DFT results

ScNbO₄ [P4̄m2], pressurized to 4 GPa by DFT (LDA) (remark: doubtful) → electron effective mass 0.56 m_0
Pb₂SbTaS₆ [C2/m] by DFT (PBE) → electron effective mass 0.23 m_0